## NbSi (space group Cmcm), on the lattice of ZrSi
rSCAN results
D(E) averaged from about 0.2 eV below to about 0.2 eV above E_F: 0.605 states/eV per atom
Fermi velocity averaged over the Fermi surface: 4.747 10⁵ m/s

## CuTiB (space group P-3m1, no. 164)
r²SCAN results
(ρλ)_c: 57.52 10⁻¹⁶ Ω m²

## ordered WS0.5TeSe0.5 (space group Cm, no. 8)
r²SCAN+rVV10 results
crystal density: 9.043 g/cm^3
mean NN distance: 2.558 Å
lattice constant a: 27.90 Å
lattice parameter b: 3.379 Å
unit-cell parameter c: 5.844 Å
β (conventional cell): 101.9 deg

## CdSiSb2 (space group I-42d)
r²SCAN results
average volume per atom: 30.4 Å3/atom

## GaCuNi (space group Amm2, no. 38)
rVV10 results
E_form: -0.14 eV/atom

## Ru5Ta (space group P-62m, no. 189)
optB88-vdW results
average volume per atom: 14.6 Å3/atom

## CaYIr3Rh (space group R3m)
HSE06 results
E_form: -0.69 eV/atom

## BCl3 (space group P63/m, no. 176), at 1 GPa
PBEsol+D3 results
lowest optical phonon frequency at Γ (imaginary shown as negative): 61.21 cm-1

## ordered In0.2Al0.8As0.4Sb0.6 (space group Cm, no. 8), -2% uniaxial strain along [010]
HSE06 results
calculated smallest direct gap: 1.479 eV
E(ε) − E(0): 3.177 meV/atom
uniaxial stress (+ tensile, − compressive): -1.864 GPa

## TiNb2SiC4 (space group P3m1, no. 156), +1.5% shear strain between [1-100] and [0001]
r²SCAN results
D(E) averaged from about 0.2 eV below to about 0.2 eV above E_F: 0.443 states/eV per atom
E(ε) − E(0): 0.520 meV/atom
τ_shear: 0.900 GPa

## ZnHf4GeC2 (space group P-6m2, no. 187)
v2-sregTM results
calculated electronic band gap: 0.00 eV

## Zr2VAl3 (space group R-3m), +2.4% uniaxial strain along [0001]
HSE12s results
calculated electronic band gap: 0.00 eV

## AlB5N6 (space group P3m1, no. 156)
HSE06 results
calculated electronic band gap: 4.87 eV

## Cd3PbSSe3 (space group Pmm2, no. 25)
LDA results
remark: without LO-TO splitting
highest Γ-point phonon frequency: 264 cm-1

## Cd3HgS3Te (space group R3m)
PBEsol results
C33: 83.71 GPa
C44: 13.61 GPa
Voigt-Reuss-Hill Poisson ratio ν_VRH: 0.369
v_L (polycrystal): 3.587 km/s
transverse sound velocity v_t of the polycrystalline aggregate: 1.634 km/s
θ_D from the mean sound velocity: 182.7 K

## ordered TiS1.5Te0.5 (space group P3m1, no. 156)
r²SCAN+rVV10 results
bulk modulus K: 36 GPa